Simulation summary

At the r²SCAN+U level, MnKHP₃O₁₀ (C2/c) shows an average volume per atom of 14 A^3/atom.
According to r²SCAN shifted to the HSE06 gap+SOC, Sr₂NAt (R-3m) has a refractive index n (λ → ∞) of 2.35, an ε_∞ of 5.51, a real part of the complex refractive index at 589 nm of 2.57, a birefringence in the long-wavelength limit of 0.061, a birefringence (λ = 589 nm) of 0.050 and a direct absorption edge (α = 1 μm⁻¹) of 2.51 eV.
According to r²SCAN, SrNi5As3 (Cmcm) has a stiffness coefficient c11 of 212 GPa, a stiffness coefficient c12 of 67.2 GPa, a stiffness coefficient c13 of 102 GPa, a stiffness coefficient c22 of 249 GPa, a stiffness coefficient c23 of 95.9 GPa and a stiffness coefficient c33 of 203 GPa.
At the r²SCAN shifted to the HSE06 gap level, V₂ZrSrO₈ (C2/m) shows a n_b(589 nm) of 1.98, a refractive index at 589 nm nearly normal to the bc plane of 1.98 and a refractive index (589 nm, 4° from c) of 2.04.
At the r²SCAN level, Sr₆CaHfB₆O₁₈ (R-3) shows a stiffness coefficient c15 of 9.0 GPa.
According to r²SCAN+rVV10, Fr3Cl2F (P-3m1) has a Fr–F nearest-neighbor distance of 3.12 angstrom and a Fr–Cl nearest-neighbor distance of 3.49 angstrom.
At the r²SCAN level, Cu₃Pt₁₂Pd (P4/mmm) shows a formation enthalpy of -0.1 eV per atom.
At the r²SCAN level, BaCuPO₄F (P2₁2₁2₁) shows an electric field gradient V_zz at Ba of -6.91 ×10²¹ V/m², a Ba-site field-gradient asymmetry parameter of 0.58, a Ba quadrupolar coupling magnitude of 39.4 MHz, a maximum barium nuclear quadrupole resonance (NQR) frequency of 20.8 MHz, an electric field gradient V_zz at Cu of -18.0 ×10²¹ V/m² and a Cu-site field-gradient asymmetry parameter of 0.11.